amorphous InGaZnO4 with 6.9 OH per nm², C atom (bonded to 2 O, and to O of the surface) of intact adsorbed CO2, coverage 0.86 per nm² | PBEsol ΔSCF on r2SCAN+rVV10 geometries (remark: its lab check passed, but had no case like this; one small patch, and a learned potential made the glass; the surface is metastable, as it has a lower form; at best metastable, as a reacted form is lower; a bond of the surface opens) | core-level C 1s binding energy (from the vacuum level of the adsorbate-free surface, calibrated to one measured line): 294.00 eV
tBuNH2 adsorbed on α-cristobalite SiO2(101) with 4.9 single silanols per nm², coverage 0.61 per nm², intact | HSE06-D3//r2SCAN+rVV10 (remark: the same calculation in r2SCAN+rVV10 missed its lab check) | adsorption energy (negative if bound): -0.98 eV